compound, system, functional, remark, "shortest distance across the vacancy, Ga-Ga (charge state 0) [Å]", "largest Hirshfeld spin of one atom, on Ga (charge state 0) [μB]"
an N vacancy near the interface of Al2O3 on Al0.25Ga0.75N(0001), "6.1 Å into the Al0.25Ga0.75N from interface 2, the N face, (000-1), of Al0.25Ga0.75N against Al2O3, at a site bonded to 1 Al + 3 Ga", HSE06 hybrid DFT, one site in one model, 2.95, 0.20